First-principles data

As measured, unstrained Fe3O4 (inverse spinel, Fd-3m) has a saturation moment per atom of 0.586 μB (low temperature). We ran PBEsol on Fe3O4 (Fd-3m, #227) (+1.6% (110) biaxial strain) (remark: not the ground state) and found that its magnetic moment is 0.86 μB per atom.

When GaCuCoSb (Pmc2_1, #26) (+1% (001) biaxial strain) is calculated with SevenNet-l3i5 (machine-learned potential), the volume is 15.8 Å³ per atom.

We ran PBEsol on K2TaNbO6 (P4/mmm) (+3.6% shear strain between [100] and [001]) and found that its mean distance to the nearest neighbour is 2.147 Å, its shortest distance from Ta to its first shell of neighbours is 1.994 Å and its longest distance from Ta to its first shell of neighbours is 1.997 Å.

When MgZnAl4O8 (F-43m) (+0.75% biaxial strain in the (001) plane) is calculated with rigid-ion Morse (force field), the energy relative to the unstrained cell is 0.691 meV/atom and the mean in-plane stress, positive in tension is 1.566 GPa.